Calculated properties

Fe₆NbGe₆ (space group No. 191), neutral Ge monovacancy (V(Ge)), 2d site at (1/3, 2/3, 0.5), Ge-rich limit by DFT (r2SCAN) → defect formation energy 0.98 eV
CuZn2AlSe4 (space group I-42m), neutral Al vacancy, Al-rich by DFT (r2SCAN) (remark: ends as Cu on Al's site beside a vacancy of Cu) → defect formation energy 3.40 eV
CuBe2GaTe4 (space group I-42m), neutral Ga vacancy, Ga-rich by r2SCAN+rVV10 (remark: ends as Be on Ga's site beside a vacancy of Be) → defect formation energy 1.96 eV
pyrochlore gadolinium ruthenate, neutral Ru monovacancy (V(Ru)), μ_Ru at the Ru-rich limit by DFT (r2SCAN) (remark: ends as Gd on Ru's site beside a vacancy of Gd) → defect formation energy 3.59 eV
dibarium trisilicate (space group No. 4), neutral Si monovacancy (V(Si)), 2a site (0.15, 0.93, 0.89), Si-rich conditions by DFT (r2SCAN) → defect formation energy 11.80 eV
CuNi (space group No. 194), neutral Ni monovacancy (V(Ni)), μ_Ni at the Ni-rich limit by DFT (r2SCAN) (remark: ends as Cu on Ni's site beside a vacancy of Cu) → defect formation energy 1.19 eV
Cu₅Si₂S₇ (space group No. 9), neutral Si monovacancy (V(Si)), 4a site (0.14, 0.17, 0.71), Si-rich conditions by DFT (r2SCAN) (remark: ends as Cu on Si's site beside a vacancy of Cu) → defect formation energy 2.88 eV
chalcopyrite copper gallium disulfide, neutral Ga monovacancy (V(Ga)), μ_Ga at the Ga-rich limit by DFT (r2SCAN) (remark: ends as Cu on Ga's site beside a vacancy of Cu) → defect formation energy 2.57 eV
Ti₃NiS₆ (space group No. 163), neutral Ti monovacancy (V(Ti)), 2b site (0, 0, 0), under Ti-rich conditions by DFT (r2SCAN) (remark: ends as Ni on Ti's site, 4.4 Å from a vacancy of Ni) → defect formation energy 3.91 eV
Ga₂Pd₂YLa (space group No. 164), neutral Pd monovacancy (V(Pd)), μ_Pd at the Pd-rich limit by DFT (r2SCAN) (remark: ends as Ga on Pd's site beside a vacancy of Ga) → defect formation energy 1.91 eV
Cu2BeGeS4 (space group I-42m), neutral Ge vacancy, Ge-rich by DFT (r2SCAN) (remark: ends as Be on Ge's site beside a vacancy of Be) → defect formation energy 1.93 eV
SnIn₄S₄ (space group No. 205), neutral In monovacancy (V(In)), under indium-rich conditions, 24d position at fractional coordinates 0.03, 0.57, 0.73 by r2SCAN+rVV10 (remark: ends as Sn on In's site beside a vacancy of Sn) → defect formation energy 3.09 eV
AgPd₄Sc₅ (space group No. 123), neutral Ag monovacancy (V(Ag)), μ_Ag at the Ag-rich limit by DFT (r2SCAN) (remark: ends as Pd on Ag's site beside a vacancy of Pd) → defect formation energy 0.97 eV
monoclinic Cu₂SiS₃ (space group No. 9), neutral Si monovacancy (V(Si)), μ_Si at the Si-rich limit by DFT (r2SCAN) (remark: ends as Cu on Si's site beside a vacancy of Cu) → defect formation energy 1.99 eV
PtZnF₆ (space group No. 148), neutral Pt monovacancy (V(Pt)), μ_Pt at the Pt-rich limit by DFT (r2SCAN) (remark: ends as Zn on Pt's site beside a vacancy of Zn) → defect formation energy 8.19 eV
Zr4MnBi2 (space group I4/mcm), neutral Mn vacancy, Mn-rich by DFT (r2SCAN) → defect formation energy 2.92 eV
AlNiHf (space group No. 189), neutral Hf monovacancy (V(Hf)), μ_Hf at the Hf-rich limit by DFT (r2SCAN) (remark: ends as Ni on Hf's site beside a vacancy of Ni) → defect formation energy 3.42 eV
wurtzite-stannite MgCu₂SiSe₄, neutral Si monovacancy (V(Si)), μ_Si at the Si-rich limit by DFT (r2SCAN) (remark: ends as Cu on Si's site beside a vacancy of Cu) → defect formation energy 2.33 eV
Sn₃GaZr₅ (space group No. 193), neutral Sn monovacancy (V(Sn)), μ_Sn at the Sn-rich limit by DFT (r2SCAN) (remark: ends as Ga on Sn's site beside a vacancy of Ga) → defect formation energy 2.09 eV
PdIr₂Mg₆ (space group No. 164), neutral Ir monovacancy (V(Ir)), μ_Ir at the Ir-rich limit by DFT (r2SCAN) (remark: ends as Pd on Ir's site beside a vacancy of Pd) → defect formation energy 0.69 eV
indium gallium zinc oxide (space group No. 63), neutral Zn monovacancy (V(Zn)), μ_Zn at the Zn-rich limit by DFT (r2SCAN) (remark: ends as another defect, in which one Ga atom has moved into the empty site) → defect formation energy 5.55 eV
Ag2MgGaF7 (space group Imma), neutral Mg vacancy, Mg-rich by DFT (r2SCAN) (remark: ends as Ag on Mg's site beside a vacancy of Ag) → defect formation energy 9.19 eV
MnCoAl2 (space group P4/mmm), neutral Mn vacancy, Mn-rich by DFT (r2SCAN) (remark: ends as Co on Mn's site beside a vacancy of Co) → defect formation energy 1.11 eV
orthorhombic copper germanium selenide (space group No. 44), neutral Ge monovacancy (V(Ge)), μ_Ge at the Ge-rich limit by DFT (r2SCAN) (remark: ends as Cu on Ge's site beside a vacancy of Cu) → defect formation energy 0.80 eV